According to r2SCAN with HSE06 band edges, B on Mg's site in MgO (Fm-3m) (in the growth that favours it most, with chemical potentials relative to the elements of -0.12 eV for B and -1.41 eV for Mg) (remark: not checked against measurements) has a defect formation energy ΔHD,q (q = +1, EF = EV) of -0.95 eV, a defect formation energy ΔHD,q (q = 0, EF = EV) of 4.57 eV, a defect formation energy ΔHD,q (q = -1, EF = EV) of 10.85 eV and a formation energy ΔEf with the Fermi level at the center of the bandgap of 2.32 eV.
At the r2SCAN with HSE06 band edges level, Ru on C's site in 3C-SiC (F-43m) (in the growth that favours it most, with chemical potentials relative to the elements of -0.84 eV for Ru and -0.11 eV for C) (remark: not converged with the cell's size; not checked against measurements) shows a defect formation energy ΔHD,q (q = +2, EF = EV) of 4.29 eV, a defect formation energy ΔHD,q (q = +1, EF = EV) of 5.05 eV, a defect formation energy ΔHD,q (q = 0, EF = EV) of 5.80 eV, a defect formation energy ΔHD,q (q = -1, EF = EV) of 8.57 eV and a formation energy ΔEf with the Fermi level at the center of the bandgap of 5.80 eV.
According to r2SCAN with HSE06 band edges, an Y substitutional on Ta in anosovite-type tantalum(V) nitride (on the 4c site with 6 N neighbours at a mean 2.08 Å, with chemical potentials relative to the elements of -3.49 eV for Y and -1.68 eV for Ta) (remark: not checked against measurements) has a defect formation energy ΔHD,q (q = +4, EF = EV) of 1.22 eV, a defect formation energy ΔHD,q (q = +3, EF = EV) of 1.40 eV, a defect formation energy ΔHD,q (q = +2, EF = EV) of 1.76 eV and a defect formation energy ΔHD,q (q = +1, EF = EV) of 2.59 eV.
According to r2SCAN+rVV10 with HSE06 band edges, a Co interstitial in 2H-molybdenum disulfide (#194) (in the growth that favours it most, with chemical potentials relative to the elements of 0 eV for Co) (remark: a lower state may be missing; not checked against measurements) has a defect formation energy ΔHD,q (q = +2, EF = EV) of 0.71 eV, a defect formation energy ΔHD,q (q = +1, EF = EV) of 0.55 eV, a defect formation energy ΔHD,q (q = 0, EF = EV) of 1.15 eV, a defect formation energy ΔHD,q (q = -1, EF = EV) of 2.03 eV and a formation energy ΔEf with the Fermi level at the center of the bandgap of 1.15 eV.
At the r2SCAN with HSE06 band edges level, a Ba substitutional on Ta in B-tantalum pentoxide (#15) (in the growth that favours it most, with chemical potentials relative to the elements of -6.8 eV for Ba and -8.07 eV for Ta) (remark: not converged with the cell's size; not checked against measurements) shows a defect formation energy ΔHD,q (q = 0, EF = EV) of 6.15 eV, a defect formation energy ΔHD,q (q = -2, EF = EV) of 10.93 eV and a defect formation energy ΔHD,q (q = -3, EF = EV) of 12.44 eV.
According to r2SCAN+rVV10 with HSE06 band edges + a hydrogenic model with r2SCAN's band mass, a Mg substitutional on Sb in tellurantimony (antimony telluride) (in the growth that favours it most, with chemical potentials relative to the elements of -1.96 eV for Mg and -0.19 eV for Sb) (remark: an unsure finite-size correction; not checked against measurements) has a defect formation energy ΔHD,q (q = 0, EF = EV) of 0.14 eV.
At the r2SCAN with HSE06 band edges level, a Pd substitutional on Ga in zincblende gallium arsenide (#216) (in the growth that favours it most, with chemical potentials relative to the elements of -0.62 eV for Pd and -0.7 eV for Ga) (remark: the defect may not keep this charge in a larger cell; not checked against measurements) shows a defect formation energy ΔHD,q (q = -3, EF = EV) of 5.43 eV.
At the r2SCAN with HSE06 band edges level, interstitial W in β-MoSi2 (P6222) (in the growth that favours it most, with chemical potentials relative to the elements of -0.25 eV for W) (remark: an unsure finite-size correction; a lower state may be missing; not checked against measurements) shows a defect formation energy ΔHD,q (q = +2, EF = EV) of 8.83 eV and a defect formation energy ΔHD,q (q = 0, EF = EV) of 9.33 eV.
At the r2SCAN with HSE06 band edges level, a Zn interstitial in β-gallium oxide (#12) (in the growth that favours it most, with chemical potentials relative to the elements of -0.3 eV for Zn) (remark: a lower state may be missing; not checked against measurements) shows a defect formation energy ΔHD,q (q = +2, EF = EV) of -3.52 eV and a formation energy ΔEf with the Fermi level at the center of the bandgap of 0.68 eV.
At the r2SCAN+rVV10 with HSE06 band edges level, Mg on Mo's site in 2H-MoSe2 (P63/mmc) (in the growth that favours it most, with chemical potentials relative to the elements of -2.88 eV for Mg and -2.13 eV for Mo) (remark: a lower state may be missing; not checked against measurements) shows a defect formation energy ΔHD,q (q = -3, EF = EV) of 6.29 eV.
According to r2SCAN with HSE06 band edges, a B substitutional on O in rhombohedral barium titanate (in the growth that favours it most, with chemical potentials relative to the elements of -0.75 eV for B and -4.62 eV for O) (remark: an unsure finite-size correction; not checked against measurements) has a defect formation energy ΔHD,q (q = +5, EF = EV) of -13.05 eV and a formation energy ΔEf with the Fermi level at the center of the bandgap of -3.15 eV.
At the r2SCAN+rVV10 with HSE06 band edges level, an Ag interstitial in h-boron nitride (in the growth that favours it most, with chemical potentials relative to the elements of 0 eV for Ag) (remark: a lower state may be missing; not checked against measurements) shows a defect formation energy ΔHD,q (q = +1, EF = EV) of 1.09 eV, a defect formation energy ΔHD,q (q = 0, EF = EV) of 5.10 eV, a defect formation energy ΔHD,q (q = -1, EF = EV) of 9.46 eV and a formation energy ΔEf with the Fermi level at the center of the bandgap of 3.85 eV.
According to r2SCAN with HSE06 band edges, a Ca substitutional on Hf in polar orthorhombic hafnium oxide (#29) (in the growth that favours it most, with chemical potentials relative to the elements of -5.8 eV for Ca and -9.15 eV for Hf) (remark: not checked against measurements) has a defect formation energy ΔHD,q (q = 0, EF = EV) of 3.79 eV, a defect formation energy ΔHD,q (q = -2, EF = EV) of 5.62 eV and a formation energy ΔEf with the Fermi level at the center of the bandgap of -0.47 eV.
At the r2SCAN with HSE06 band edges level, a Mg substitutional on Si in α-silicon nitride (on the 6c site with 4 N neighbours at a mean 1.73 Å, in the growth that favours it most, with chemical potentials relative to the elements of -1.8 eV for Mg and -1.6 eV for Si) (remark: not checked against measurements) shows a defect formation energy ΔHD,q (q = -2, EF = EV) of 8.11 eV and a formation energy ΔEf with the Fermi level at the center of the bandgap of 1.98 eV.
According to r2SCAN with HSE06 band edges, a Na interstitial in indium gallium zinc oxide (#160) (in the growth that favours it most, with chemical potentials relative to the elements of -1.35 eV for Na) (remark: a lower state may be missing; not checked against measurements) has a defect formation energy ΔHD,q (q = +1, EF = EV) of -1.05 eV and a formation energy ΔEf with the Fermi level at the center of the bandgap of 0.47 eV.
According to r2SCAN with HSE06 band edges, a Cu interstitial in FeSi-type ruthenium monosilicide (#198) (in the growth that favours it most, with chemical potentials relative to the elements of 0 eV for Cu) (remark: an unsure finite-size correction; a lower state may be missing; the defect may not keep this charge in a larger cell; not checked against measurements) has a defect formation energy ΔHD,q (q = -1, EF = EV) of 4.46 eV.